| Formula | Case | Theory | Remark | Result |
|---|---|---|---|---|
| Cu(111) (clean surface) | Cl atom (bonded to 3 Cu of the surface) of reacted SiMe2Cl2 (split into C2H6ClSi (on Cu) and Cl (on Cu)), θ = 1.14 nm⁻² | RPBE ΔSCF on r2SCAN+rVV10 geometries | not checked against measurements; other products may be lower | core-level Cl 2p3/2 binding-energy shift (relative to Cl bonded to Si in gaseous SiMe2Cl2, after adding the adsorbate-free surface's work function) -2.71 eV |
| reaction Mo((CH3)3CN)2Cl* → Mo((CH3)3CN)Cl* + (CH3)3CN* on Mo(110) | - | RPBE//rev-vdW-DF2 | this method puts whole depositions too far uphill | energy change of the surface reaction, each species adsorbed on its own -1.18 eV |
| TiN(001)–monoclinic HfO₂(010)–TiN(001) sandwich structure | Ti on Hf's site (3.3 Å into the monoclinic HfO2(010) from the electrode's outer plane; nearest its centre are Ti at 0.0 Å, O at 1.8 Å and O at 1.8 Å) in a stack | PBEsol on r2SCAN geometries | atoms' shifts narrowly missed their lab check; one small model of the interface; the stack has a lower, rebuilt form; includes a wider rearrangement of the stack | initial-state O 1s core-level shift (CLS) in binding energy due to the defect for a single atom at 1.8 Å from its centre (lower in value of 2 inequivalent sites there) 0.20 eV; defect-induced ΔEB(O 1s) (initial state, one atom 1.8 Å from the defect center, higher of 2 distinct values there) 0.72 eV; defect-induced initial-state O 1s core-level shift for one atom 1.9 Å from the defect center 0.19 eV; defect-induced initial-state O 1s core-level shift for one atom 2.0 Å from the defect center 0.12 eV; defect-induced initial-state O 1s core-level shift for one atom 2.2 Å from the defect center -0.10 eV; defect-induced initial-state O 1s core-level shift for one atom 2.9 Å from the defect center -0.03 eV |
| two-layer PtSe₂ with antiparallel alignment and atomic planes ordered AbC AcB from bottom to top | vertical pressure Pz = 2 GPa, site labels in bottom-up order, uppercase anions | optB86b-vdW | not checked against measurements; sensitive to the choice of valence shells | vertical separation between the closest atomic planes of neighboring layers 2.600 Å |
| the reaction SiFN(CH3)2* → SiN(CH3)2* + F* on Si-terminated CoSi2(111) | - | harmonic transition-state theory on r2SCAN+rVV10//rev-vdW-DF2 | the same calculation in rev-vdW-DF2 missed its lab check on barriers | log10(kf/s⁻¹) at 200 °C 4.2; log10(kf/s⁻¹) at 300 °C 5.9; log10(kf/s⁻¹) at 400 °C 7.1; log10 of the reverse reaction rate per site in s⁻¹ at unit coverages and 300 °C 6.7 |
| isolated neutral F–Bi atom pair | spin treatment: unrestricted, state: lowest found | scalar-relativistic ωB97M-V | unlike r2SCAN's | N↑ − N↓ at 0.35 Å separation 2 |
| amorphous InGaZnO_x (In/Ga/Zn molar ratio 2/3/1) | Ga atom (with a share of the trapped electrons; neighbours O at 1.86, 1.90 and 1.96 Å; nearest metal In at 2.72 Å; 3.88 Å from the defect) at interstitial H (charge -1; as a hydroxyl; nearest metals Zn at 2.4 Å, In at 2.5 Å, In at 2.5 Å, In at 2.6 Å and In at 2.9 Å) | HSE06 ΔSCF on r2SCAN geometries | not checked against measurements; a learned potential made the glass; metals trap two of the electrons, and in HSE06 such forms are almost never as stable as charge +1; includes a lasting rearrangement of the glass; without the cell's charged background, about 0.2 eV higher per unit of positive charge | gallium 2p core-level binding energy minus its mean value in the film without defects -0.88 eV |
| m-HfO₂ | defect pair of a Si-on-Hf substitution and a Cu interstitial defect, ground-state configuration in each charge state | r2SCAN | not checked against measurements | V_rel (q = +1, EF = VBM) -1.0 Å3; relaxation volume (charge state +1, electron reservoir at the CBM) -0.1 Å3; dΔE_f/dε for (001) in-plane biaxial strain (positive in tension), q = +1, εF = 0 at the VBM 165 meV/%; strain derivative of the defect formation energy under uniaxial tension along [100], charge state +1, Fermi level at the VBM 78 meV/% |
| α-cristobalite SiO2(101) with 4.9 single silanols per nm² | surface O atom (bonded to Si, and to Ta of the adsorbate; 0.3 Å below the adsorbate-free surface's top heavy atom) beside the adsorbed product of the step Ta-O-H* + HfCl4 → Ta-O-HfCl3* + HCl (earlier: TaCl5 binds at O-H and loses Cl as HCl, then H2O replaces the grafted group's Cl with OH, releasing HCl (four times)), coverage 0.61 per nm² | r2SCAN+rVV10 | the product may have lower forms | O-Si bond distance 1.62 Å; oxygen–tantalum bond distance to the adsorbate 1.91 Å |
| rutile TiO₂ | (111) film clamped to the lattice of WO2, space group C2/c, the ideal rutile cell's axes a ≤ b, single domain at 0 K and fixed strain | r2SCAN+rVV10 with PBEsol's Born charges and ε∞ | this method missed its lab check; undoped rutile TiO2 comes out much too soft | lowest principal static dielectric constant 44.4; intermediate principal static relative permittivity 85.1; largest principal zero-frequency dielectric constant 141 |
| amorphous InGaZnO4 | Zn atom (bonded to 5 O; 3.90 Å from the defect) at interstitial H (charge -1; as H on metal; nearest metals In at 1.8 Å, Zn at 2.0 Å, Ga at 2.9 Å, Ga at 3.0 Å and Ga at 3.2 Å) | r2SCAN | not checked against measurements; a learned potential made the glass; usually not the lowest form at this charge; includes a lasting rearrangement of the glass; without the cell's charged background, about 0.2 eV higher per unit of positive charge; with the core hole its sign may differ | initial-state ΔBE(Zn 1s) vs. the Zn mean in the defect-free film -0.70 eV; initial-state Zn 1s core-level binding energy shift relative to the same atom in the defect-free structure -0.09 eV |
| wet-etch step in which aqueous OH⁻ breaks the Si-Ge bond of the SiGe cluster model SiHF₂-GeH₃ | 3 extra explicit H2O, [etchant] = 1 M, associative pathway | r2SCAN-D4/SMD//B3LYP-D4 | this method missed its lab check; the change with temperature is unreliable; rough, as its top isn't a saddle; ωB97M-V's barriers for Ge and SiGe are far above those from measured etch rates | base-10 logarithm of the per-bond Eyring rate in s⁻¹ at 80 °C and an etchant concentration of 1 mol L⁻¹ 6.0 |
| ligand redistribution Nb(CH₃)₃Cl₂(g) + Si₂H₆(g) → NbH(CH₃)₃Cl(g) + SiH₃SiH₂Cl(g) | - | transition-state theory with Eckart tunneling on ωB97M-V//ωB97X-D3(BJ) | not checked against measurements | log10 P_rxn (per collision, T = 100 °C, high-pressure limit) -19.6; log10 P_rxn (per collision, T = 200 °C, high-pressure limit) -16.6; log10 P_rxn (per collision, T = 300 °C, high-pressure limit) -14.5; log10 P_rxn (per collision, T = 400 °C, high-pressure limit) -13.1 |
| single Ru atom adsorbed on a pseudomorphic Mo bilayer on W(110) | - | r2SCAN+rVV10 | this method missed its lab check on metal adatoms; the added element's arrangement is assumed | Ead, free-atom reference (negative for exothermic adsorption) -6.152 eV |
| gaseous AlI2 | name: aluminium diiodide | PBE0-D3(BJ)//ωB97X-D3(BJ) | - | adiabatic IP 7.28 eV |
| the aqueous half-reaction [VO2Cl(H2O)3] + H⁺ + e⁻ ⇌ [VOCl(OH)(H2O)2] + H2O | - | PBE0-D3(BJ)/SMD//B3LYP-D4 with 12 explicit outer waters | the method's mean absolute error on like measurements is 0.19 V | standard reduction potential vs. SHE 1.32 V |